Simulation summary

Crystal & Symmetry & observed & Theory & Result \\
\hline
C2H12FeN10O6 & P-1 & - & r²SCAN+rVV10 & first moment of the normalized phonon density of states 1023 cm⁻¹; Debye temperature θ$_{D}$ from the average phonon frequency 1963 K; width of the widest forbidden frequency range between phonon bands 1343 cm⁻¹; zero-point energy 190.3 meV/atom; c$_{v}$ at 298 K 1.04 kJ/(kg K) \\
AlCr4Se8 & F-43m & - & DFT (r2SCAN) & aluminum phonon band centre 295 cm⁻¹; chromium phonon band centre 198 cm⁻¹; selenium phonon band centre 148 cm⁻¹ \\
Ba$_{5}$Rh$_{2}$O$_{9}$ & P321 & - & DFT (r2SCAN) & first moment of the normalized phonon density of states 255 cm⁻¹; Debye temperature θ$_{D}$ from the average phonon frequency 489 K; width of the widest forbidden frequency range between phonon bands 30 cm⁻¹; zero-point energy 47.4 meV/atom; c$_{v}$ at 298 K 0.330 kJ/(kg K) \\
Ba3SrZn2W2O12 & R3m & - & DFT (r2SCAN) & barium phonon band centre 113 cm⁻¹; strontium phonon band centre 97 cm⁻¹; zinc phonon band centre 163 cm⁻¹; tungsten phonon band centre 195 cm⁻¹; oxygen phonon band centre 401 cm⁻¹ \\
BaGa$_{2}$O$_{4}$ & Cc & - & DFT (r2SCAN) & barium phonon band centre 100 cm⁻¹; gallium phonon band centre 247 cm⁻¹; oxygen phonon band centre 438 cm⁻¹ \\
WSeS & P-3m1 & - & r²SCAN+rVV10 & tungsten phonon band centre 172 cm⁻¹; selenium phonon band centre 207 cm⁻¹; sulfur phonon band centre 329 cm⁻¹ \\
AgGaTe$_{2}$ & P-4m2 & AgGaTe2 (chalcopyrite, I-42d): Debye temperature = 212 K & r²SCAN+rVV10 & first moment of the normalized phonon density of states 115 cm⁻¹; Debye temperature θ$_{D}$ from the average phonon frequency 220 K; width of the widest forbidden frequency range between phonon bands 15 cm⁻¹; zero-point energy 21.4 meV/atom; c$_{v}$ at 298 K 0.223 kJ/(kg K) \\
AlPS$_{4}$ & P-42c & - & r²SCAN+rVV10 & aluminum phonon band centre 324 cm⁻¹; phosphorus phonon band centre 409 cm⁻¹; sulfur phonon band centre 253 cm⁻¹ \\
LaYS3 & P21/m & - & DFT (r2SCAN) & lanthanum phonon band centre 110 cm⁻¹; yttrium phonon band centre 146 cm⁻¹; sulfur phonon band centre 220 cm⁻¹ \\
EuIrP & P2$_{1}$3 & - & DFT (r2SCAN) & europium phonon band centre 91 cm⁻¹; iridium phonon band centre 120 cm⁻¹; phosphorus phonon band centre 335 cm⁻¹ \\
CsPrS$_{2}$ & R-3m & - & r²SCAN+rVV10 & cesium phonon band centre 62 cm⁻¹; praseodymium phonon band centre 110 cm⁻¹; sulfur phonon band centre 203 cm⁻¹ \\
Ca$_{2}$ZnAs$_{2}$ & Cmc2$_{1}$ & - & DFT (r2SCAN) & calcium phonon band centre 173 cm⁻¹; zinc phonon band centre 133 cm⁻¹; arsenic phonon band centre 147 cm⁻¹ \\